DFT results

vdW-DF-C09 predicts that TiNbMo in Imma (remark: doubtful: it includes the strain energy of another functional's geometry) has an E_form of 0.1 eV per atom.